Computed values

Within r2SCAN+rVV10 with HSE06 band edges, the PdTe2/1L WSi2N4 junction (remark: this method failed a lab check: a barrier's change between two contacts, against spectra) is found to have a Schottky barrier Φ_n of 1.722 eV and a Schottky barrier Φ_p of 0.972 eV.
Within HSE, F-43m AlSb(110) on F-43m InAs(110), fit 2 (remark: this method missed its lab check) is found to have a VBO (AlSb − InAs) of 0.27 eV and a CBO (AlSb − InAs) of 1.54 eV. When the interface of AlSb with InAs is measured, the valence band offset is 0.13 eV (AlSb's edge is the higher, (001) face) and the conduction band offset is 1.35 eV (in size).
Within r2SCAN+rVV10, R-3m CdCl2(0001) on R-3m Al4C3(0001) is found to have a work per unit area to separate the interface into two free surfaces of 0.25 J m-2, a minimum distance across the interface d_min of 3.34 Å and an interface dipole potential step ΔV of -0.01 eV.
Within r2SCAN+rVV10 with HSE06 band edges, the NbS2/1L WS2 junction (remark: this method failed a lab check: a barrier's change between two contacts, against spectra) is found to have a Schottky barrier Φ_n of 1.972 eV and a Schottky barrier Φ_p of 0.095 eV.
a film of Nb(110) (Im-3m) on LaInO3(100) (Pnma) was studied in r2SCAN+rVV10, where its minimum distance across the interface d_min equals 2.11 Å and its interface dipole potential step ΔV equals 1.94 eV.
Within r2SCAN+rVV10, a film of TaN(10-10) (P-6m2) on Ag2ZnSiO4(010) (Pc) (remark: this method failed a lab check: work of separation) is found to have a work per unit area to separate the interface into two free surfaces of 1.46 J m-2.
Within r2SCAN+rVV10, a film of MoGe2(100) (Pnma) on NiSi2(111) (Fm-3m) is found to have a work per unit area to separate the interface into two free surfaces of 2.35 J m-2, a minimum distance across the interface d_min of 2.33 Å and a work function of MoGe2 minus that of NiSi2 of 0.29 eV.
Within r2SCAN+rVV10, I41/amd YSi2(101) on P63/m Si3N4(10-10) is found to have a minimum distance across the interface d_min of 2.21 Å and an interface dipole potential step ΔV of -2.53 eV.
Within r2SCAN with HSE06 band edges, a film of NiSi2 on Ga2AsP(001) (remark: this method failed a lab check: a barrier's change between two contacts on one III–V crystal; this method failed a lab check: a barrier's change between two nitrides or other such compounds on Si or Ge) is found to have a Schottky barrier Φ_n of 1.36 eV and a Schottky barrier Φ_p of 0.45 eV.
the 2D heterostructure HfNCl/ZrNI was studied in HSE06 with r2SCAN's spin-orbit shift, where its calculated bandgap of ZrNI equals 1.168 eV and its calculated bandgap of HfNCl equals 3.373 eV.
F-43m InP(110) on F-43m AlSb(110) was studied in r2SCAN+rVV10 with dielectric-dependent hybrid r2SCAN band edges, where its VBO (InP − AlSb) equals -0.70 eV.
Within r2SCAN+rVV10, Cmcm ZrSi2(010) on R-3c Ga2O3(01-12) (remark: this method failed a lab check: work of separation) is found to have a work per unit area to separate the interface into two free surfaces of 2.47 J m-2.